HSE06 gives an O vacancy near the interface of amorphous ZrO2 on amorphous SiO2 (3.0 Å into the amorphous ZrO2 from interface 2, at a site bonded to 4 Zr) (remark: one site in one model; one charge is only metastable; the glass itself may hold the carrier; a lower structure may be missing; this method missed its lab check) a (+2/+1) charge transition level above the a-ZrO2 VBM of 5.25 eV, an energy from the +2/+1 transition level up to the amorphous ZrO2 CBM of -0.19 eV, a (+2/+1) charge transition level above the a-SiO2 VBM of 5.76 eV and an energy from the +2/+1 transition level up to the amorphous SiO2 CBM of 1.71 eV. PBEsol gives 6-atom Nb nucleus on a Pt(111) substrate (before reaction with the surface) (remark: the same calculation in r2SCAN+rVV10 missed its lab check) a ΔE(upright or heaped − flat-lying) of 0.54 eV. r2SCAN+rVV10 predicts that a Cl atom (bonded to Ta, and to Zr of the surface) of intact adsorbed TaCl5 on monoclinic ZrO2(-111) hydroxylated to 4.5 bridged OH groups/nm² (adsorbed at an areal density of 0.75/nm²) (remark: a bond of the surface opens) has a r(Cl-Ta) of 2.53 Å, a length of the Cl-Zr bond to the substrate of 2.80 Å and a vertical distance above the highest heavy atom of the adsorbate-free surface of 1.5 Å. DD-r2SCAN predicts that the Mg_Si–Vac_Si complex in 4H-SiC (P6_3mc) (on two quasi-cubic Si lattice sites, total spin moment 1 μB in the -1 charge state and 2 μB in the -2 charge state, a metastable rather than ground state in the -2 charge state) (remark: the same atoms are lower as another defect; may be a broken-symmetry spin state; the spin is unsure; the pair isn't bound at some charges; one vibration describes it poorly; such barriers missed their lab check, and real ones can be far lower) has an activation barrier for capture of an electron at charge -1, Marcus model of 0.70 eV and an Eb (Marcus), hole capture, q = -2 of 0.40 eV. harmonic transition-state theory on optB88-vdW//rev-vdW-DF2 predicts that the reaction H2O* → OH* + H* on Ru(0001) precovered with 2.9 PF3 per nm² (1.02 nm² cell) (remark: the same calculation in rev-vdW-DF2 missed its lab check on clean surfaces' barriers) has a log10(kf/s⁻¹) at 200 °C of 4.1, a log10(kf/s⁻¹) at 300 °C of 5.5, a log10(kf/s⁻¹) at 400 °C of 6.5 and a log10 of the site-normalized backward rate constant in s⁻¹ at unit coverages, 300 °C of 2.5. HSE06 ΔSCF on r2SCAN geometries gives an O atom (neighbours Ga at 1.87 Å (which has 4 O), Zn at 1.94 Å (4 O), Zn at 2.02 Å (4 O), Zn at 2.06 Å (4 O)) in amorphous Ga-Zn oxide (Ga:Zn = 1:2) (defect-free, quenched sample 6) (remark: not checked against measurements; a learned potential made the glass) a ΔBE(O 1s) relative to the O mean in the defect-free film of 0.50 eV. rev-vdW-DF2//r2SCAN+rVV10 gives the etch step (*Si)3SiBr + H2O(g) → (*Si)2SiBr(OH) + *SiH (H2O breaking the Si-Si back bond) on Si(111), with one Br on each top Si atom (1.15 nm² cell) (remark: r2SCAN+rVV10 missed its lab check on barriers; a higher saddle may lie on the way) an E_act (adsorbed reactants → TS) of 2.67 eV and an overall Ea (max. rise from any state to a later state) of 2.67 eV. r2SCAN ΔSCF gives an O atom (neighbours Zn at 2.01 Å (which has 4 O), Zn at 2.03 Å (5 O), Zn at 2.04 Å (3 O), Zn at 2.05 Å (5 O); 3.37 Å from the defect) at an O vacancy with one H 2.4 Å away (charge -1; as H on metal; the missing O was bonded to 1 In and 2 Zn; the metals nearest to the vacant site are Zn at 1.5 Å, Zn at 1.6 Å, In at 2.4 Å, Zn at 2.8 Å and Zn at 2.9 Å) in a-InGaZnO (In:Ga:Zn = 5:1:6) (remark: not checked against measurements; a learned potential made the glass; it may ionize in a larger cell; metals trap two of the electrons, and in HSE06 such forms are almost never as stable as charge +1; without the cell's charged background, about 0.2 eV higher per unit of positive charge) a ΔBE(O 1s) relative to the O mean in the defect-free film of -0.55 eV.